| compound | case | theory | remark | result |
|---|---|---|---|---|
| HCOO(a) → CO2(a) + H(a) on the Ir(111) surface with a preadsorbed fluorine density of 13.6 atoms/nm² | slab area 1.03 × 10⁻¹⁴ cm² per cell | rev-vdW-DF2 | this method missed its lab check on clean surfaces' barriers; the barrier may be too high, as the path starts above the reactants' lowest state; the saddle is mainly another motion than the bond's breaking | energy barrier for the surface reaction from the adsorbed initial state 2.04 eV; reverse activation energy relative to the separately adsorbed products 1.70 eV |
| elementary step Mo(NH)Br2* → MoBr2* + NH* on the Mo/N termination of β-Mo2N(001) | - | r2SCAN+rVV10//rev-vdW-DF2 | the same calculation in rev-vdW-DF2 missed its lab check; the saddle has no imaginary mode on a rigid slab | energy barrier for the surface reaction from the adsorbed initial state 0.81 eV |
| the reaction Mo(C6H6)(CO)3* → Mo(C6H6)(CO)2* + CO* on Mo(110) precovered with 11.4 O per nm² | 1.75 nm² cell | optB88-vdW//rev-vdW-DF2 | the same calculation in rev-vdW-DF2 missed its lab check on clean surfaces' barriers; the layer rearranges into a higher form than its reference, and a lower one may exist; the layer has a lower arrangement that the search missed | energy barrier for the surface reaction from the adsorbed initial state 0.37 eV; reverse activation energy relative to the separately adsorbed products 1.34 eV |
| CH2NH* dissociation into CH2* and NH* on Rh(111) | - | optB88-vdW//rev-vdW-DF2 | the same calculation in rev-vdW-DF2 missed its lab check | energy barrier for the surface reaction from the adsorbed initial state 1.34 eV; transition-state energy relative to the gas-phase reactant -0.31 eV |
| formation of cyclo[CCCH2CH2CCCH2CH]* and H* from cyclo[CCCH2CH2CCHCH2CH]* on the Ru(0001) facet | - | r2SCAN+rVV10//rev-vdW-DF2 | the same calculation in rev-vdW-DF2 missed its lab check | energy barrier for the surface reaction from the adsorbed initial state 0.22 eV |
| the reaction SiH3OH* → SiH2OH* + H* on Si-terminated tetragonal WSi2(112) | - | RPBE//rev-vdW-DF2 | - | energy barrier for the surface reaction from the adsorbed initial state 0.39 eV; transition-state energy relative to the gas-phase reactant 0.39 eV |
| the reaction CH3N(CH2)CHC(CH2)O* → CH3NCHC(CH2)O* + CH2* on Ni-terminated δ-Ni2Si(100) (axes b < a < c) | - | rev-vdW-DF2 | this method missed its lab check | energy barrier for the surface reaction from the adsorbed initial state 1.10 eV |
| the reaction AlH3Br* → AlH2Br* + H* on Al-terminated γ-TiAl(110) | - | RPBE//rev-vdW-DF2 | a bond is so stretched that an adsorbate may be little more than its pieces | energy barrier for the surface reaction from the adsorbed initial state 0.20 eV |